Computed values

Calculations on a Ga atom (bonded to 4 O; 3.80 Å from the defect) at an O vacancy (charge +2; the missing O was bonded to 4 Ga; nearest metals Ga at 2.1 Å, Ga at 2.2 Å, Ga at 2.3 Å, Ga at 2.4 Å and Ga at 3.3 Å) in a-Ga₂O₃ with r²SCAN (remark: such values missed their lab check; a learned potential made the glass) yield a quadrupole coupling C_Q of ⁷¹Ga of 23.8 MHz and a field-gradient asymmetry η of 0.43.

Calculations on a Ga atom (bonded to 4 O at 1.81 to 1.91 Å) (the higher in coupling of 2 such) in amorphous InGaZnO_x (In/Ga/Zn molar ratio 1/3/2) (defect-free, quenched sample 5) with r2SCAN with semicore states (remark: such values missed their lab check; a learned potential made the glass; the sign means little, as η is near 1) yield a quadrupole coupling C_Q of ⁷¹Ga of 14.1 MHz.

Calculations on a Ga atom (bonded to 5 O; 3.68 Å from the defect) at an O vacancy (charge 0; the missing O was bonded to 1 Ga and 3 Zn; nearest metals Ga at 1.5 Å, Zn at 1.5 Å, Zn at 2.6 Å, Zn at 2.7 Å and Ga at 3.6 Å) in a-InGaZnO₄ with LAK on r2SCAN geometries (remark: such values missed their lab check; a learned potential made the glass) yield a quadrupole coupling C_Q of ⁷¹Ga of 6.7 MHz.

With HSE06 on r2SCAN geometries, we obtain for a Ga atom (bonded to 4 O; 3.93 Å from the defect) at interstitial H (charge +1; as a hydroxyl; nearest metals In at 2.5 Å, Zn at 2.5 Å, Zn at 2.5 Å, Ga at 2.9 Å and In at 3.2 Å) in amorphous In-Ga-Zn oxide (In:Ga:Zn = 1:1:2) (remark: such values missed their lab check; a learned potential made the glass) a quadrupole coupling C_Q of ⁷¹Ga of 13.4 MHz.

With HSE06 on r2SCAN geometries, we obtain for a Ga atom (neighbours O at 1.87, 1.92, 1.98 and 2.00 Å; H at 1.68 Å; nearest metal Ga at 2.95 Å; 1.68 Å from the defect) at an O vacancy holding two H (charge 0; as two H on metals; the missing O was bonded to 1 In and 3 Ga; nearest metals Ga at 2.1 Å, Ga at 2.1 Å, In at 2.3 Å, Ga at 2.8 Å and In at 3.5 Å) in amorphous In-Ga mixed oxide with a molar In-to-Ga ratio of 1:5 (remark: such values missed their lab check; a learned potential made the glass) a quadrupole coupling C_Q of ⁷¹Ga of 14.0 MHz and a field-gradient asymmetry η of 0.48.